crystal, symmetry, case, theory, remark, result
TiZrGe, P4/nmm, on the lattice of TiVGe, r2SCAN meta-GGA, "doubtful: the average over energy may be far from the value at the Fermi level itself, and can even change the other way", DOS within ~0.2 eV of E_F 0.532 states/eV per atom
Zr₂N, R3̄m, -, TPSS, -, DOS within ~0.2 eV of E_F 0.710 states/eV per atom; mean magnitude of the group velocity on the Fermi surface 3.859 10⁵ m/s
Ru₂ZrN, Cmmm, -, r2SCAN meta-GGA, -, DOS within ~0.2 eV of E_F 0.632 states/eV per atom
IrCuSn4, P4/mmm, -, DFT-LDA, -, DOS within ~0.2 eV of E_F 0.374 states/eV per atom
TaAs, Immm, on the lattice of TaSi, DFT (PBEsol), -, DOS within ~0.2 eV of E_F 0.601 states/eV per atom; mean magnitude of the group velocity on the Fermi surface 5.030 10⁵ m/s; unscreened plasma energy averaged over polarisation directions 5.342 eV; orientation-averaged ρλ product 9.765 10⁻¹⁶ Ω m²
NbWSi₂C₄, P3m1, -, AM05, -, DOS within ~0.2 eV of E_F 0.370 states/eV per atom
Ag₂In, C2/m, at the lattice parameters of Mg₂In, DFT-LDA, -, DOS within ~0.2 eV of E_F 0.335 states/eV per atom
BaZnSi₃, I4̄m2, -, DFT (PBEsol), -, DOS within ~0.2 eV of E_F 0.360 states/eV per atom; G_VRH 40.37 GPa; E_VRH 101.6 GPa; elastic stiffness c11 123.6 GPa; elastic stiffness c12 46.75 GPa; elastic stiffness c13 41.93 GPa
Ta₂V, I4/mmm, at the lattice parameters of Ta₂Nb, HSE06 hybrid DFT, -, DOS within ~0.2 eV of E_F 1.190 states/eV per atom; mean magnitude of the group velocity on the Fermi surface 5.074 10⁵ m/s
Mo₂Ru₃Al, Cmmm, at the lattice parameters of Nb₂Ru₃Al, r²SCAN+SOC, -, DOS within ~0.2 eV of E_F 0.878 states/eV per atom
TiPtAg, I4mm, at the lattice parameters of TiNiAg, SCAN+rVV10, -, DOS within ~0.2 eV of E_F 0.395 states/eV per atom; mean magnitude of the group velocity on the Fermi surface 4.358 10⁵ m/s
ZrAuGa, C2/m, -, BEEF-vdW, -, DOS within ~0.2 eV of E_F 0.698 states/eV per atom